Computed values

tin at the coincidence-lattice interface of iridium (111) with the titanium-terminated (111) face of TiN, most energetically favourable site, 1 impurity atom per 1.02 nm², cell matching 16:13, misorientation 13.9°, strain on TiN 0.8%/0.8%
functional: DFT-r2SCAN
remark: an idealized interface, with no sites tried inside the TiN
shortest Sn-Ir distance from the solute: 2.74 Å
Bader charge of the Sn solute: 1.09 e
Hirshfeld magnetic moment of the Sn solute: 0.00 μB
Voronoi volume of the Sn solute: 15.5 Å³

acac loss from adsorbed Ir(CH2CH)(C2H4)(acac), giving Ir(CH2CH)(C2H4)* + acac*, on Ir(100), acac: acetylacetonate
functional: rev-vdW-DF2
remark: the saddle has no imaginary mode on a rigid slab; the barrier may be too low, as DFT didn't follow the whole path
Ir-O distance in the transition state (breaking bond): 2.43 Å
net Bader charge on the adsorbate in the transition state: -0.52 e
zero-point correction to the forward barrier: 0.04 eV